Computed values

Within PBE0@PBE, an AlGaN2(11-20) slab (space group No. 156) (7.9 Å thick layer) is found to have a valence band maximum below the vacuum level of 7.0 eV.